diamond-cubic Ge (space group Fd-3m), interstitial titanium (Ti_{i}), at the measured lattice, charge +1, spin 3/2, about Td symmetry, nucleus: Ge with 4 Ge at 2.45 Å, 6.19 Å from the atom with the most spin, mean of 12 alike by DD-PBE0 on HSE06 geometries (remark: the isotropic part lacks core polarization) → isotropic hyperfine coupling A_iso of the ⁷³Ge nucleus -1.76 MHz, ⁷³Ge axial hyperfine parameter b (defined by A∥ = a + 2b) -0.05 MHz
rutile GeO2, cobalt on the germanium site (Co_{Ge}), charge -2, spin 3/2, about D2h symmetry, nucleus: Ge with 6 O at 1.81 to 1.96 Å, 3.4 Å from the atom with the most spin, mean of 4 alike by HSE06 hybrid DFT (remark: the isotropic part lacks core polarization) → isotropic hyperfine coupling A_iso of the ⁷³Ge nucleus -0.92 MHz, ⁷³Ge axial hyperfine parameter b (defined by A∥ = a + 2b) -0.07 MHz